Computed values

- TbH4 [I4/mmm, #139]: r²SCAN D_calc 7.08 g/cm3, energy relative to competing phases 381 meV/atom, density of states at the Fermi level 0.18 per eV per atom
- LiPO3 [Cc]: r2SCAN+rVV10 D_calc 2.11 g/cm3, cohesion energy 5.20 eV/atom [measured: LiPO3 (monoclinic, P2/c): density 2.461 g/cm³]
- CsAlH5As3O12 [Cc, #9]: r²SCAN D_calc 3.73 g/cm3, energy relative to competing phases -6 meV/atom, cohesion energy 4.23 eV/atom [measured: CsAlH5As3O12 (monoclinic): density 3.756 g/cm³ (calculated from X-ray cell)]
- Li3WAl4 [Im-3m]: r²SCAN D_calc 4.44 g/cm3, energy relative to competing phases 64 meV/atom, cohesion energy 3.51 eV/atom, density of states at the Fermi level 0.32 per eV per atom
- Hf2SiO6 [Imm2, #44]: r²SCAN D_calc 8.00 g/cm3, energy relative to competing phases 284 meV/atom, cohesion energy 7.11 eV/atom
- Zr3AsSe3 [Pm-3m, #221]: r²SCAN D_calc 6.14 g/cm3, energy relative to competing phases 111 meV/atom, cohesion energy 5.34 eV/atom, density of states at the Fermi level 0.48 per eV per atom
- Sc2Rh3In [P4/mmm, #123]: r²SCAN D_calc 8.63 g/cm3, energy relative to competing phases 54 meV/atom, cohesion energy 5.38 eV/atom, density of states at the Fermi level 0.31 per eV per atom
- BaSbAsO6 [P312]: r²SCAN D_calc 5.39 g/cm3, energy relative to competing phases 17 meV/atom